Computed values

At the DFT-PBE level, Cu2BaGeO4 (P-3m1) (remark: doubtful) shows an average of the 6 shortest interatomic distances from the Ba site of 2.605 Å.